| crystal | functional | remark | transition-state energy relative to the adsorbed reactant [eV] |
|---|---|---|---|
| SiH<sub>3</sub>Cl* → SiH<sub>3</sub>* + Cl* on the Si-terminated C54-TiSi<sub>2</sub>(111) surface | RPBE//rev-vdW-DF2 | a pose with a barely broken bond is lower; the reactant is unbound in this method, so this means little | 0.48 |